DFT results

Calculations on andalusite (Al2SiO5) with DFT-r2SCAN yield an electron effective mass of 0.47 m_e.
Calculations on Li2Mg4Ag2Si3 in #71 with DFT-r2SCAN yield a magnetic moment of 0.0 μB/atom.